DFT results

vacancy-ordered double perovskite Cs2PdBr6 (Fm-3m) was studied in DFT-PBEsol, where its computed energy gap equals 0.61 eV. When it is measured, the band gap is 1.6 eV.

Within GW (G₀W₀@PBE), GaAl2Sb3 (P3m1) (at 1 GPa) is found to have a computed energy gap of 1.10 eV.

monoclinic YAlB2N4 (Pm) was studied in PBE0, where its computed energy gap equals 3.06 eV.

Within PBE+D3(BJ), tetragonal ordered Cd0.5Hg0.5BrI (P-4m2) (-1.5% biaxial strain in the (001) plane) is found to have a computed energy gap of 1.22 eV.